## monoclinic HfO<sub>2</sub> (P2<sub>1</sub>/c), In<sub>Hf</sub>–Al<sub>Hf</sub>, charge -1, spin 1/2, about C1 symmetry, nucleus: Hf with 7 O at 2.03 to 2.28 Å, 3.68 Å from the atom with the most spin
r²SCAN on HSE06 geometries results
remark: this charge is never the stable one; the isotropic part lacks core polarization
isotropic ¹⁷⁷Hf hyperfine coupling a: -5.50 MHz
axial ¹⁷⁷Hf hyperfine coupling b (A∥ = a + 2b): 0.93 MHz